r2SCAN gives Y2In4O9 (yttrium indium oxide) (P-3c1, no. 165) a crystallographic density D_x of 6.27 g cm⁻³, an energy above the convex hull of competing phases of 42 meV atom⁻¹ and a cohesion energy of 5.36 eV atom⁻¹.

r2SCAN predicts that NiScTe2 (nickel scandium telluride) (Pmna, no. 53) has a crystallographic density D_x of 5.78 g cm⁻³, an energy above the convex hull of competing phases of 97 meV atom⁻¹, a cohesion energy of 4.16 eV atom⁻¹ and a Fermi-level density of states of 0.34 per eV per atom.

r2SCAN+rVV10 predicts that LaRhSe3 (lanthanum rhodium selenide) (Pnma, no. 62) has a crystallographic density D_x of 7.23 g cm⁻³, an energy above the convex hull of competing phases of -2 meV atom⁻¹ and a cohesion energy of 5.05 eV atom⁻¹.

HSE06 gives HoZnAsO (R-3m) a crystallographic density D_x of 7.72 g cm⁻³ and an energy above the convex hull of competing phases of 17 meV atom⁻¹.

r2SCAN predicts that Sc4Co7Ge (scandium cobalt germanide) (P-3m1, no. 164) has a crystallographic density D_x of 6.52 g cm⁻³, an energy above the convex hull of competing phases of 20 meV atom⁻¹, a cohesion energy of 4.78 eV atom⁻¹ and a Fermi-level density of states of 0.82 per eV per atom.

r2SCAN+rVV10 gives Tl2Sc7N6 (thallium scandium nitride) (P63/mmc, no. 194) a crystallographic density D_x of 6.49 g cm⁻³, an energy above the convex hull of competing phases of 29 meV atom⁻¹, a cohesion energy of 6.03 eV atom⁻¹ and a Fermi-level density of states of 0.23 per eV per atom.

r2SCAN predicts that La2W3O12 (lanthanum tungsten oxide) (C2/c, no. 15) has a crystallographic density D_x of 6.56 g cm⁻³, an energy above the convex hull of competing phases of -1 meV atom⁻¹ and a cohesion energy of 6.74 eV atom⁻¹. Measurements on La2W3O12 (C2/c) find a density of 6570 kg/m³.

r2SCAN gives MnO2 (manganese oxide) (Pbca, no. 61) a crystallographic density D_x of 5.04 g cm⁻³, an energy above the convex hull of competing phases of 41 meV atom⁻¹ and a cohesion energy of 4.94 eV atom⁻¹. Measurements on MnO2 (phase not stated) find a density of 4.9 g/cm³ (298 K) and a cohesive energy of 4.5 eV per atom.